Mg4S2SeTe in P3m1, #156, -4.5% equibiaxial strain in (0001) / rev-vdW-DF2 / calculated energy band gap: 0.87 eV
LiInBr2I2 in P2/m, #10, -1% equibiaxial strain in (100) / HSE06@PBE / calculated energy band gap: 2.13 eV
Ta3Ti2WN6 in P3, #143, +2.4% equibiaxial strain in (0001) / DFT (PBE) / volume per atom: 11.5 Å³/atom
Ba2ZrTiO6 in Pmm2, #25, -0.75% equibiaxial strain in (001) / AM05 / calculated minimum direct band gap: 2.731 eV